Computed values

compound & symmetry & method & result \\
\hline
ScHf2Sn & Cmcm & r²SCAN & bulk modulus 102 GPa \\
orthorhombic Ti-Cr-Co compound Ti6CrCo5 & Cmmm & r²SCAN & density 6.60 g/cm³; energy above competing phases 20 meV/atom; cohesive energy 4.92 eV/atom; states at Fermi level 0.48 per eV per atom \\
tetragonal Mn-Co-Ga compound MnCoGa2 & P4/mmm & r²SCAN & density 8.22 g/cm³; energy above competing phases 49 meV/atom; cohesive energy 3.59 eV/atom; states at Fermi level 0.40 per eV per atom \\
orthorhombic Ag2HgGeS4 & Pna21 & G₀W₀@r2SCAN & complexity factor of the electrons by G0W0 0.9; electron mass by G0W0, in the lightest direction 0.15 mₑ; electron mass by G0W0, in the heaviest direction 0.17 mₑ; assured complexity factor of the electrons by G0W0 0.9; assured density-of-states mass of the electrons by G0W0 0.15 mₑ \\
Sc3AlSi2 & Immm & r²SCAN & shear modulus 68 GPa; Young's modulus 166 GPa \\
defect chalcopyrite ZnGa2Te4 (101) & - & r2SCAN+rVV10 & surface energy 0.5 J/m2 \\
cubic Ti-Ta compound TiTa3 & Fm-3m & r²SCAN & width of the hyperbolic range of photon energy 0.00 eV; chroma C* 8; lightness L* 69.5; redness a* 7; yellowness b* -3; least plasma energy over polarisations 7.05 eV \\
MnNiSi2 & P21 & r²SCAN & formation energy -0.4 eV/atom \\
orthorhombic NbW2B4 (niobium tungsten boride) & Immm & r²SCAN & formation energy -0.5 eV/atom \\
trigonal Mg2Al2S5 (magnesium aluminum sulfide) & P-3m1 & Boltzmann equation in r2SCAN+rVV10 & share of the lattice thermal conductivity that is tunnelling between modes at 300 K by the Boltzmann equation in r2SCAN 1.69 %; mean width of the phonons, as a share of their frequency, at 300 K by the Boltzmann equation in r2SCAN 1.26 % \\
tetragonal Fe-Zn compound Fe4Zn5 & I4/mmm & r²SCAN & shear modulus 50 GPa; Young's modulus 132 GPa \\
trigonal ordered Ga0.5Al0.5N & P3m1 & G₀W₀@r2SCAN (with r2SCAN's spin-orbit coupling added) & theoretical least direct gap by G0W0 with spin-orbit coupling 4.69 eV; theoretical excess of the least direct gap over the band gap by G0W0 with spin-orbit coupling 0.00 eV \\